First-principles data

r2SCAN+rVV10 gives the reaction Bi (adatom) + Sb (top layer) → Bi (top layer) + Sb (adatom) (incorporation of an adatom) on unpassivated clean GaSb(110) surface (1.58 nm² cell) a mean Bi–host bond length (Bi as an adatom) of 3.25 Å and a mean bond length ⟨d(Bi–host)⟩ for Bi in the first surface layer of 2.76 Å.